Within DFT-r2SCAN, migration of the Cl interstitial in cubic zinc monosulfide (path: the lowest for long-range travel, charge -1) (remark: not checked against measurements) is found to have an activation energy for migration under hydrostatic strain, volume change -1.5% of 0.357 eV, an activation energy for migration under hydrostatic strain, volume change +1.5% of 0.439 eV, a diffusion barrier with -2% equibiaxial strain applied in the (001) plane (most favourable orientation) of 0.310 eV, a migration energy at -1% strain under uniaxial stress along [110], most favorable orientation of 0.304 eV and a migration energy at +1% strain under uniaxial stress along [110], most favorable orientation of 0.338 eV.